compound, symmetry, system, theory, remark, result
FeCoB2, Pmn21, -, PBE, -, density of states within about 0.2 eV of the Fermi energy 0.584 states/eV per atom; spin polarization ratio near the Fermi energy -69.10 %; highest spin magnetic moment among all atomic sites 1.259 μ_B
orthorhombic PdGe(010), -, d_slab = 5.4 Å, PBE, doubtful: it includes the strain energy of another functional's geometry, surface energy γ 1.06 J/m²